## SnGe$_{3}$C$_{2}$ in P3m1
PBEsol results
mean density of states in a window of roughly ±0.2 eV centred on E$_{F}$: 0.165 states/eV per atom
Hill-averaged shear modulus G$_{H}$: 56.25 GPa
E$_{Hill}$: 142.0 GPa
elastic constant C$_{11}$: 168.7 GPa
elastic constant C$_{12}$: 58.75 GPa
elastic constant C$_{13}$: 53.67 GPa

## Ga$_{4}$Al$_{4}$N$_{7}$P in Cm, neutral aluminum vacancy (site 2 of 4), 32-atom cell, from the pure elements
PBEsol+D3(BJ) results
remark: doubtful: it includes the strain energy of another functional's geometry
E$_{form}$: 3.1 eV

## Ba4GeBr4 in C2/m, neutral Ge-on-Br antisite (5-fold site), 27-atom cell, from the pure elements
PBEsol results
E$_{form}$: 4.4 eV

## alpha′-gallium(III) sulfide in Cc, lead atom occupying a gallium lattice site (site 2 of 2), 1 in 12
PBEsol results
net μ$_{spin}$ per cell: 1 Bohr magnetons
largest single-site spin moment (m$_{max}$): 0.237 Bohr magnetons

## ScGe in Cmcm, As substituting for Ge, 12.5% As
BEEF-vdW results
mean density of states in a window of roughly ±0.4 eV centred on E$_{F}$: 0.497 states/eV per atom

## IrNi7GeSi7 in Pm, Au substituting for Ni (site 7 of 7), 1 in 14
optPBE-vdW results
mean density of states in a window of roughly ±0.4 eV centred on E$_{F}$: 0.306 states/eV per atom

## KNa$_{2}$YI$_{6}$ in R3
r²SCAN results
lattice parameter along the a axis: 8.063 Å
unit cell dimension c: 22.23 Å

## MgCdHg$_{2}$Se$_{4}$ in P3m1, neutral magnesium vacancy, 32-atom cell, from the pure elements
HSE06 results
remark: doubtful: it includes the strain energy of another functional's geometry
E$_{form}$: 5.6 eV

## TaAg3Pt in Cm
PBEsol results
shear sound speed (polycrystalline): 2.079 km s⁻¹
Debye temperature from elastic wave velocities: 274.2 K

## Y$_{3}$Rh$_{2}$ in R-3, neutral nitrogen at an interstitial site, 30-atom cell
PBEsol results
mean density of states in a window of roughly ±0.4 eV centred on E$_{F}$: 0.618 states/eV per atom

## thortveitite-type indium germanate in C2/m, boron atom occupying a germanium lattice site, 1 in 6
LDA results
net μ$_{spin}$ per cell: 1 Bohr magnetons
largest single-site spin moment (m$_{max}$): 0.449 Bohr magnetons

## MgCd$_{2}$Se$_{3}$ in Imm2, (010) facet, 12.8 Å film
r²SCAN results
calculated energy band gap: 2.1 eV

## Pb$_{5}$SSe$_{3}$Te in Cm, neutral selenium vacancy (site 2 of 3), 30-atom cell
PBE0 results
calculated largest spacing between adjacent energy levels near the Fermi level: 1.402 eV
calculated energy gap between occupied and unoccupied states: 1.402 eV

## KBrF4 in I4/mcm
HSE06 results
calculated largest spacing between adjacent energy levels near the Fermi level: 5.286 eV
calculated energy gap between occupied and unoccupied states: 5.286 eV

## PtNiSb4 in P2/m, neutral Ni vacancy, 24-atom cell, from the pure elements
r²SCAN results
E$_{form}$: 2.1 eV

## Ag$_{2}$AlAsS$_{4}$ in P1, zinc atom occupying an arsenic lattice site, 1 in 4
SOGGA results
calculated largest spacing between adjacent energy levels near the Fermi level: 1.017 eV
calculated energy gap between occupied and unoccupied states: 0.000 eV

## PrO (praseodymium monoxide) in Fm-3m
HSE06 results
largest single-site spin moment (m$_{max}$): 2.253 Bohr magnetons

## AuAgIn$_{4}$ in P4/mmm, neutral gold on the indium site, 24-atom cell, from the pure elements
r2SCAN+SOC results
remark: doubtful: it includes the strain energy of another functional's geometry
E$_{form}$: 0.4 eV

## TiGa$_{3}$O$_{6}$ in R3
HSE06 results
largest single-site spin moment (m$_{max}$): 0.880 Bohr magnetons

## In$_{5}$Ga$_{2}$P$_{2}$As$_{5}$ in Cm
revPBE0 results
calculated largest spacing between adjacent energy levels near the Fermi level: 1.067 eV
calculated energy gap between occupied and unoccupied states: 1.067 eV

## In$_{7}$NP$_{6}$ in Cm, antimony atom occupying a phosphorus lattice site (site 3 of 3), 1 in 12
PBEsol results
substitution energy: 0.6 eV

## Ti$_{3}$InN in R-3m, boron atom occupying a nitrogen lattice site, 1 in 7
HSE06 results
substitution energy: 1.8 eV

## LiYCu$_{2}$P$_{2}$, thin film exposing the (10-10) face, about 14 Å thick, with Au for the outermost Cu
PBEsol results
mean density of states in a window of roughly ±0.2 eV centred on E$_{F}$: 0.165 states/eV per atom

## Fe4Ir, (110) film, about 9 Å thick ({310} on the underlying cubic axes), with Ru for the outermost Fe
GAM results
magnetization M: 2.2 Bohr magnetons per atom

## Zr$_{4}$NbN$_{4}$ in I4/m, neutral zirconium on the niobium site, 36-atom cell
PBEsol+DMFT results
max. long-lived d moment (PM state): 0.162 Bohr magnetons
largest instantaneous d-shell magnetic moment: 1.666 Bohr magnetons

## TaNb$_{2}$WC$_{4}$ in R3m, (11-20) facet, 7.8 Å film
r²SCAN results
mean density of states in a window of roughly ±0.2 eV centred on E$_{F}$: 0.412 states/eV per atom

## Ag2GeS2Se in Cmc21, (100) surface, 11.8 Å film
r2SCAN+D3(BJ) results
ionization potential (IP): 5.7 eV

## NiAl2O4 in I41/amd, Cl substituting for O, 1 in 16
HSE06 results
mean density of states in a window of roughly ±0.4 eV centred on E$_{F}$: 0.000 states/eV per atom
net μ$_{spin}$ per cell: 7 Bohr magnetons
largest single-site spin moment (m$_{max}$): 1.742 Bohr magnetons

## HgZn$_{2}$S$_{3}$ in Cmc2$_{1}$
r2SCAN+D4 results
V/N: 21 A^3/atom

## SrInAlTe$_{4}$, thin film exposing the (100) face, about 12 Å thick (on the ordered crystal's own axes), with S for the outermost Te
PBEsol results
mean distance to the closest neighbouring atom: 2.642 Å
distance between the outermost atomic planes: 10.40 Å
nearest-neighbour separation between a substitutional atom and the host film: 2.263 Å

## Y$_{4}$SnPTe$_{2}$ in P2/m, sulfur atom occupying a tellurium lattice site (site 1 of 2), 1 in 8
r2SCAN+SOC results
remark: doubtful: it includes the strain energy of another functional's geometry
substitution energy: -0.5 eV

## MgCdSn2O6 in R3
PBEsol+D3 results
remark: doubtful: it includes the strain energy of another functional's geometry
mixing energy relative to CdSnO$_{3}$ and MgSnO$_{3}$ in the R-3 structure: 4.000 meV atom⁻¹